Mg4Zn7O11 (R-3m) by r2SCAN meta-GGA -> density ρ 5.77 g/cm³, formation energy ΔEcp relative to the most competing phases 64 meV per atom, cohesive energy 4.25 eV atom⁻¹